[HSE06-D3//r²SCAN+rVV10] AlCl₃ adsorbate on hydroxylated α-phase Al₂O₃(1-102) with surface densities of 4.1 nm⁻² terminal OH and 4.1 nm⁻² bridging OH, intact molecule, surface coverage 0.82 nm^-2 (remark: not checked against measurements; partly dissociated, with a bond stretched by over 18%; counts from the monomer, though the vapour can be largely dimers; a bond of the surface opens): adsorption energy (negative if bound) = -3.66 eV
[r2SCAN] tetragonal BaTiO3 [P4mm], B on O's site, on the 1b site with 2 Ti neighbours at a mean 2.05 Å (remark: the perfect host is probably unstable at 0 K; this charge state isn't settled): distance from the B atom to its nearest neighbour, O (charge +5) = 1.37 Å, displacement of the B atom from the lattice site (charge +5) = 2.49 Å, distance from the B atom to its nearest neighbour, Ti (charge -2) = 2.06 Å, displacement of the B atom from the lattice site (charge -2) = 0.09 Å, distance from the B atom to its nearest neighbour, Ti (charge -3) = 2.02 Å, displacement of the B atom from the lattice site (charge -3) = 0.09 Å
[ωB97M-V//ωB97X-D3(BJ)] the gas-phase dissociation TeCl(OiPr)⁺ → Te(OiPr) + Cl⁺ (remark: not checked against measurements; the ion is at best metastable): dissociation energy at 0 K = 7.57 eV
[rev-vdW-DF2//r²SCAN+rVV10] bare Pt(111), reaction Ru(PhEt)(Et-chd) → C16H21Ru* + H* (by C-H scission; Ru(PhEt)(Et-chd) = (1-ethyl-1,4-cyclohexadiene)(ethylbenzene)ruthenium), 1.07 nm² cell (remark: r2SCAN+rVV10 missed its lab check on barriers; crowded by its periodic images; its electronic state is in doubt): transition-state energy (relative to the separated reactants) = -1.98 eV
[ωB97X-D3(BJ)] vapor-phase exchange reaction of WF₆ with SiH₃N(CH₃)₂ yielding W(N(CH₃)₂)F₅ and SiH₃F: reaction entropy at 298 K and 1 bar = 7.2 J/(mol K), zero-point contribution to the reaction enthalpy = -0.8 kJ/mol
[ωB97M-V//ωB97X-D3(BJ)] gas-phase dissociative electron attachment e⁻ + SiMe3(OtBu) → SiMe2(OtBu) + CH3⁻ (remark: not checked against measurements): thermochemical threshold energy at 0 K = 3.99 eV
[optB88-vdW//rev-vdW-DF2] the reaction CH3CNCH3* → CH3NCCH2* + H* on Al-terminated RuAl(100) (remark: the same calculation in rev-vdW-DF2 missed its lab check): activation barrier from the adsorbed reactant = 1.36 eV
[harmonic transition-state theory on rev-vdW-DF2] the reaction CCN* → C2* + N* on Al-terminated Al3Ta(110) (remark: this method missed its lab check on barriers): log10 of the forward rate constant in s⁻¹ (200 °C) = -1.7, log10 of the forward rate constant in s⁻¹ (300 °C) = 0.8, log10 of the forward rate constant in s⁻¹ (400 °C) = 2.6, log10 of the backward rate constant in s⁻¹ (300 °C, per site at unit coverages) = 3.5
[LAK on r²SCAN geometries] amorphous mixed oxide of indium, gallium and zinc in the atomic proportions 5:1:6, O atom (bonded to 2 In and 1 Zn; 2.70 Å from the defect) at interstitial H (charge +1; as a hydroxyl; nearest metals In at 2.6 Å, In at 2.6 Å, In at 2.7 Å, In at 2.8 Å and Zn at 3.5 Å) (remark: such values missed their lab check; a learned potential made the glass; includes a lasting rearrangement of the glass): quadrupole coupling C_Q of ¹⁷O = 4.59 MHz
[HSE06 on r²SCAN geometries] amorphous In-Ga-Zn oxide (In:Ga:Zn = 4:2:3), O atom (bonded to 3 In; 2.53 Å from the defect) at interstitial H (charge +1; as a hydroxyl; nearest metals In at 2.6 Å, In at 2.6 Å, In at 2.7 Å, Ga at 2.8 Å and In at 3.0 Å) (remark: such values missed their lab check; a learned potential made the glass): quadrupole coupling C_Q of ¹⁷O = 5.99 MHz
[HSE06 on r²SCAN geometries] amorphous mixed oxide of indium, gallium and zinc in the atomic proportions 1:1:4, Zn atom (bonded to 4 O; 1.72 Å from the defect) at an O vacancy (charge 0; the missing O was bonded to 2 Ga and 1 Zn; nearest metals Ga at 1.4 Å, Ga at 1.6 Å, Zn at 1.7 Å, Ga at 3.1 Å and Ga at 3.5 Å) (remark: such values missed their lab check; a learned potential made the glass): quadrupole coupling C_Q of ⁶⁷Zn = 14.2 MHz
[r²SCAN+rVV10//rev-vdW-DF2] *SiH₂Cl → *SiH₂ + *Cl on NiSi₂(111) (Si-terminated) (remark: not checked against measurements): reaction energy (each species adsorbed separately) = -0.14 eV
[RPBE ΔSCF on r²SCAN+rVV10 geometries] adsorbate-free Ir (111) facet, Cl atom (bonded to Al) of intact adsorbed AlCl3, surface coverage 0.98 nm⁻² (remark: its lab check passed, but had no case like this): core-level Cl 2p3/2 binding energy (from the Fermi level, calibrated to one measured line) = 198.22 eV
[ωB97X-D3(BJ)] gas-phase reaction HfCp2Cl2 + Si(NH2)4 → Hf(NHSi(NH2)3)CpCl2 + CpH, second reactant: a molecular model of an amino group; surface modeled: silicon nitride: H-C distance (new bond in the second product) = 1.11 Å, H-C Mayer bond order (new bond in the second product) = 0.92
[HSE06] wurtzite AlN with Gd on 33.3% of the cation sites, stress-free, one quasi-random Al32Gd16N48 cell (remark: this method missed its lab check; 4f levels left out): calculated band gap (counting any defect levels) = 3.7 eV
[scalar-relativistic r²SCAN] free pair of neutral germanium and antimony atoms, lowest-energy electronic solution found: highest occupied orbital energy (1.3 Å apart) = -4.21 eV, highest occupied orbital energy (1.4 Å apart) = -4.65 eV, highest occupied orbital energy (1.5 Å apart) = -5.06 eV, highest occupied orbital energy (1.6 Å apart) = -5.42 eV, highest occupied orbital energy (1.8 Å apart) = -6.01 eV, highest occupied orbital energy (2 Å apart) = -6.13 eV
[HSE06 ΔSCF on r²SCAN geometries] a-InGaZnO₄, Zn atom (neighbours O at 1.92, 1.93 and 2.01 Å; H at 1.66 Å; nearest metal Zn at 2.93 Å; 1.66 Å from the defect) at interstitial H (charge -1; as H on metal; nearest metals Zn at 1.7 Å, Zn at 1.7 Å, Ga at 2.8 Å, Zn at 3.4 Å and Ga at 3.5 Å) (remark: not checked against measurements; a learned potential made the glass; usually not the lowest form at this charge; includes a lasting rearrangement of the glass; without the cell's charged background, about 0.2 eV higher per unit of positive charge): core-level Zn 2p binding-energy shift (relative to its element's mean in the defect-free film) = -0.28 eV
[r²SCAN-D4/SMD//B3LYP-D4] cleavage of the Si–Ge bond by HF in water for the SiH₂F-GeH₃ cluster model of SiGe, with 3 extra explicit water molecules and 1 M etchant, via an associative route (remark: this method missed its lab check; ωB97M-V's barriers for Ge and SiGe are far above those from measured etch rates): Gibbs energy barrier at 25 °C (largest rise from the reactants or any minimum reached first) = 64.3 kJ/mol, log10 of the Eyring rate per bond in s⁻¹ (25 °C, 1 mol/L of etchant) = 1.5
[RPBE] Σ5 (110)/(7-10)[001] asymmetric tilt grain boundary in bcc Mo (remark: the same calculation in r2SCAN missed its lab check): grain boundary energy = 1.970 J/m²
[LC-ωPBE-D3(BJ)/SMD//B3LYP-D4 with no outer waters] aqueous conversion of [Zr(NO3)(OH)(H2O)5]²⁺ (dodecahedral, singlet, ligand bound by 2 O) to [Zr(NO3)(OH)(H2O)4]²⁺ (pentagonal bipyramidal, singlet, ligand bound by 2 O), balanced by liquid water; ligand, in any protonation state: nitrate (remark: not checked against measurements): standard Gibbs energy change at 25 °C = -4.8 kJ/mol
[rev-vdW-DF2] Ti(NH)I on N/Ti-terminated TiN(100): net Bader charge on the adsorbate = -0.27 e, work function change on adsorption (one adsorbate per 1.07 nm²) = 0.63 eV, highest harmonic wavenumber of the adsorbate = 3437 cm-1
[transition-state theory on optB88-vdW//r²SCAN+rVV10] bare (0001) face of ruthenium, reaction [C2H3N3]* + Ru(tmm)(CO)3 → [C2H3N3]Ru(tmm)(CO)2* + CO (Ru(tmm)(CO)3 = tricarbonyl(trimethylenemethane)ruthenium) at a full inhibitor layer of 1,2,4-triazole (bound by triazole → C2H3N3*; 3.8 per nm²), 1.57 nm² surface unit cell, gas-phase pressure of 10 Pa (remark: not checked against measurements; from a constrained structure, not a true saddle; with estimated vibrations): log10 of the rate constant of the reaction from the adsorbed state in s⁻¹ (250 °C) = -3.1
[HSE06 on r²SCAN geometries] amorphous mixed oxide of indium, gallium and zinc in the atomic proportions 1:3:2, O atom (bonded to 2 Ga and 1 Zn; 3.08 Å from the defect) at interstitial H (charge -1; as H on metal; nearest metals Ga at 1.6 Å, Ga at 2.4 Å, Zn at 2.4 Å, Ga at 2.8 Å and Zn at 2.9 Å) (remark: such values missed their lab check; a learned potential made the glass; usually not the lowest form at this charge; includes a lasting rearrangement of the glass; the sign means little, as η is near 1): quadrupole coupling C_Q of ¹⁷O = -4.44 MHz
[r²SCAN+rVV10//rev-vdW-DF2] reaction hfac* → CF3C(O)CC(CF3)O* + H* on Al-terminated θ-CuAl2(001), hfac: hexafluoroacetylacetonate (remark: not checked against measurements; the surface itself rearranges): reaction energy (each species adsorbed separately) = 0.96 eV
[PBEsol ΔSCF on HSE06 geometries] Al₂O₃ on In₀.₅Ga₀.₅As(001) (cation-term.), O atom (bonded to 3 Al at 1.76 to 1.90 Å; 4.1 Å from the defect's centre; 2.8 Å into the amorphous Al2O3 from the interface) at an O vacancy (charge 0; 5.8 Å into the amorphous Al2O3 from the interface) in a stack (remark: atoms' shifts narrowly missed their lab check; one small model of the interface; the alloy is an ordered stand-in): core-level O 1s binding-energy shift (relative to the same atom without the defect) = 0.05 eV, initial-state part of the O 1s shift (relative to the same atom without the defect) = 0.05 eV, final-state (screening) part of the O 1s shift (relative to the same atom without the defect) = 0.00 eV
[scalar-relativistic MP2] free pair of neutral yttrium and cadmium atoms, most stable electronic state found, E = 0 for the dissociated atoms (remark: not checked against measurements): interaction energy (1 Å apart) = 214.4 eV, interaction energy (1.1 Å apart) = 138.9 eV, interaction energy (1.2 Å apart) = 92.28 eV, interaction energy (1.3 Å apart) = 62.34 eV, interaction energy (1.4 Å apart) = 42.61 eV, interaction energy (1.5 Å apart) = 29.43 eV
[r2SCAN] S diffusion in fcc Cu (bulk) (remark: this method missed its lab check): activation energy including any defect formation = 1.47 eV
[optB88-vdW//r²SCAN+rVV10] a-SiO₂ (4.1 OH/nm²), reaction O-H* + RuCpEt(CO)2 → O-RuEt(CO)2* + CpH (RuCpEt(CO)2 = dicarbonyl(cyclopentadienyl)(ethyl)ruthenium) at a full inhibitor layer of (dimethylamino)trimethylsilane (bound by SiMe3(NMe2) + H* → SiC3H9* + C2H7N; 2.8 per nm²), surface cell area 1.45 nm² (remark: not checked against measurements; one patch of a glass that a learned potential made; the separated products may be too high; the slab has a lower form): reaction energy (from the separated reactants to the separated products) = 2.44 eV
[PBEsol on HSE06 geometries] diamond cubic Si [Fd-3m], Ga on Si's site next to interstitial C, charge 0, spin 1/2, about C2v symmetry, nucleus: Si with 4 Si at 2.35 to 2.36 Å, 8.95 Å from the atom with the most spin, mean of 4 alike: net spin on the atom (in its Voronoi cell) = 0.003 electrons
[ωB97M-V//r²SCAN+rVV10] a-HfO₂ (6.7 OH/nm²), HfI4 adsorbed on a full inhibitor layer of bis(dimethylamino)dimethylsilane (bound by SiMe2(NMe2)2 + H* → SiC4H12N* + C2H7N; 1.7 per nm²), less one molecule per cell,, surface cell area 1.19 nm² (remark: not checked against measurements; one patch of a glass that a learned potential made): molecular adsorption energy (negative if bound) = -1.57 eV
[r²SCAN with semicore states] amorphous In-Ga oxide (In:Ga = 3:1), O atom (bonded to 2 In and 1 Ga at 1.85 to 2.13 Å), defect-free, quenched sample 3 (remark: such values missed their lab check; a learned potential made the glass): quadrupole coupling C_Q of ¹⁷O = 3.80 MHz
[ωB97X-D3(BJ)] gaseous AlH2(NH2), name: amidodihydridoaluminium: Al-H distance (center to ligand) = 1.581 Å, Al-N distance = 1.769 Å, H-Al-H angle = 124 degrees, H-Al-N angle = 118 degrees